PdP₂ (#15), (001) slab, 12.4-Å-thick slab
functional: DFT (PBEsol)
mean distance to the closest neighbouring atom: 2.236 Å
distance between the top and bottom atomic planes of the slab: 11.16 Å
shortest nearest-neighbor distance: 2.177 Å

IrCoGeSi (#4), (100) slab, 9.3-Å-thick slab
functional: DFT (PBE)
mean distance to the closest neighbouring atom: 2.338 Å
distance between the top and bottom atomic planes of the slab: 8.492 Å
shortest nearest-neighbor distance: 2.271 Å

BaCuCoAs₂ (#119), (100) slab, 8.3-Å-thick slab
functional: DFT (PBE)
mean distance to the closest neighbouring atom: 2.529 Å
distance between the top and bottom atomic planes of the slab: 6.766 Å
shortest nearest-neighbor distance: 2.266 Å

CuPt-ordered Ga₂AsSb, (11-20) slab, 4.2-Å-thick slab
functional: DFT (PBEsol)
mean distance to the closest neighbouring atom: 2.460 Å
distance between the top and bottom atomic planes of the slab: 2.903 Å
shortest nearest-neighbor distance: 2.404 Å

Ta2WN3, (10-10) film, about 9 Å thick (on the ordered crystal's own axes), with P for the outermost N
functional: DFT (PBEsol)
mean distance to the closest neighbouring atom: 2.126 Å
thickness d from the bottommost to the topmost atom: 9.392 Å
minimum distance d_min from a substitution site to any atom in the rest of the slab: 2.472 Å

rock-salt CsCl (Fm-3m), (110) surface, 12.5 Å film
functional: DFT (PBE)
mean distance to the closest neighbouring atom: 3.439 Å
distance between the top and bottom atomic planes of the slab: 9.781 Å
shortest nearest-neighbor distance: 3.414 Å

In₂SnSiO₇ (#8), (010) slab, 8.9-Å-thick slab
functional: DFT (PBEsol)
mean distance to the closest neighbouring atom: 1.840 Å
distance between the top and bottom atomic planes of the slab: 8.255 Å
shortest nearest-neighbor distance: 1.615 Å

InGaN2 (R-3m), (11-20) surface, 6.3 Å film
functional: DFT (PBEsol)
mean distance to the closest neighbouring atom: 2.011 Å
distance between the top and bottom atomic planes of the slab: 5.039 Å
shortest nearest-neighbor distance: 1.926 Å